Simulation summary

Within HISS, hexagonal tungsten nitride WN [P63/mmc, hexagonal] (remark: doubtful: it includes the strain energy of another functional's geometry) is found to have an energy relative to the Cm structure of 224.9 meV/atom.